{"formula": "Al(C2H5)Cl2 adsorbed on Al-terminated Al3Ti(110)", "xc": "r2SCAN+rVV10//rev-vdW-DF2", "remark": "the same calculation in rev-vdW-DF2 missed its lab check on binding energies", "ΔG_ads (harmonic approximation, 200 °C, 10 Pa) [eV]": -0.57, "ΔG_ads (harmonic approximation, 300 °C, 10 Pa) [eV]": -0.30, "ΔG_ads (harmonic approximation, 400 °C, 10 Pa) [eV]": -0.03}
{"formula": "CH3Br adsorbed on N-terminated ε-TaN(10-11)", "xc": "optB88-vdW//rev-vdW-DF2", "remark": "the same calculation in rev-vdW-DF2 missed its lab check on binding energies", "ΔG_ads (harmonic approximation, 200 °C, 10 Pa) [eV]": -0.21, "ΔG_ads (harmonic approximation, 300 °C, 10 Pa) [eV]": 0.01, "ΔG_ads (harmonic approximation, 400 °C, 10 Pa) [eV]": 0.22}